{"formula": "CaSnC2O6", "sg": "R-3", "xc": "DFT-LDA", "median optical excitation energy [eV]": 7.158}
{"formula": "Ta2O5", "sg": "C2/m", "case": "at 12 GPa", "xc": "HSE06+BSE", "median optical excitation energy [eV]": 7.224}
{"formula": "CsBaP", "sg": "F-43m", "xc": "HSE06+BSE", "median optical excitation energy [eV]": 3.538}
{"formula": "CaTiP₂O₈", "sg": "No. 12", "xc": "mTASK", "median optical excitation energy [eV]": 11.84}
{"formula": "ZnTiO₃", "sg": "No. 62", "case": "at the lattice parameters of CdTiO₃", "xc": "evGW@r2SCAN", "median optical excitation energy [eV]": 7.619}
{"formula": "ordered Mg₀.₂Cd₀.₄Zn₀.₄O", "sg": "No. 20", "xc": "HSE06 hybrid DFT", "median optical excitation energy [eV]": 8.744}
{"formula": "TiSeS₄", "sg": "No. 10", "case": "-3.6% equibiaxial strain in (100)", "xc": "TASK", "median optical excitation energy [eV]": 3.059}
{"formula": "ordered In₀.₆Al₀.₄Sb", "sg": "No. 160", "xc": "GGA-PBEsol", "median optical excitation energy [eV]": 2.949}
{"formula": "LiTiPtGa", "sg": "F-43m", "xc": "r2SCAN meta-GGA", "median optical excitation energy [eV]": 2.744}
{"formula": "MgSiO₃ post-perovskite", "sg": "No. 63", "case": "-3% equibiaxial strain in (001)", "xc": "SCAN", "median optical excitation energy [eV]": 15.06, "ΔE vs. the undeformed cell [meV/atom]": 27.99, "mean in-plane stress (negative in compression) [GPa]": -18.84}
{"formula": "ordered GaP₀.₇₅As₀.₂₅", "sg": "No. 121", "xc": "GGA-PBEsol", "median optical excitation energy [eV]": 4.216}
{"formula": "SiGe", "sg": "P-4m2", "xc": "HSE06+BSE", "median optical excitation energy [eV]": 3.838}
{"formula": "NaGaTe2", "sg": "P-4m2", "xc": "GGA-PBEsol", "median optical excitation energy [eV]": 4.044}
{"formula": "ordered Ga₀.₅Al₀.₅Sb₀.₅As₀.₅", "sg": "No. 25", "xc": "GGA-PBEsol", "median optical excitation energy [eV]": 3.438}
{"formula": "LiSbO₂", "sg": "No. 129", "xc": "HSE06+BSE", "median optical excitation energy [eV]": 3.857}
{"formula": "PbZn₅S₄Te₂", "sg": "No. 146", "xc": "TASK", "median optical excitation energy [eV]": 6.425}
{"formula": "AgAuSiSSe₂", "sg": "No. 4", "xc": "SG4", "remark": "doubtful: the cells may differ in a second way, such as a distortion that only some of them made, so their differences needn't come from the stated change", "median optical excitation energy [eV]": 4.825}
{"formula": "CuNbO3", "sg": "P21/c", "case": "-1% biaxial strain in the (001) plane", "xc": "HLE16", "median optical excitation energy [eV]": 3.633}
{"formula": "Ba₂CdSe₂F₂", "sg": "No. 115", "case": "[100], [001] shear strain component = +3.6%", "xc": "Hartree-Fock", "median optical excitation energy [eV]": 13.72}
{"formula": "B₄P₂AsSb", "sg": "No. 156", "xc": "HLE17", "median optical excitation energy [eV]": 5.925}
{"formula": "orthorhombic SiS2", "sg": "Ibam", "xc": "r2SCAN+D4", "median optical excitation energy [eV]": 7.971}
{"formula": "Sr₂Si₃O₈", "sg": "No. 12", "xc": "GGA-PBEsol", "median optical excitation energy [eV]": 11.68}
{"formula": "Sb2STe2", "sg": "P2/m", "case": "-1% uniaxial strain along [010]", "xc": "rev-vdW-DF2", "median optical excitation energy [eV]": 1.522, "ΔE vs. the undeformed cell [meV/atom]": 0.537, "longitudinal stress in uniaxial tension (+) or compression (−) [GPa]": -0.569}
{"formula": "beta-MoSi₂", "sg": "No. 180", "case": "-0.5% uniaxial deformation along [11-20]", "xc": "mTASK", "median optical excitation energy [eV]": 3.960}